crystal  case  method  remark  e²qQ/h of ²⁷Al [MHz]  quadrupolar asymmetry parameter η_Q  Voronoi spin population of the atom [electrons]  s-orbital spin population in the atom's PAW sphere [electrons]  integrated p spin density inside the atomic PAW sphere [electrons]  integrated d spin density inside the atomic PAW sphere [electrons]
α-aluminium oxide  interstitial Al, charge +2, spin 1/2, about C3 symmetry, nucleus: Al with 6 O at 1.91 to 1.99 Å and 1 Al at 2.25 Å, part of the defect, 2.25 Å from the atom with the most spin  DFT-HSE06  this charge is never the stable one  -12.7  0.00  0.198  0.061  0.059  0.027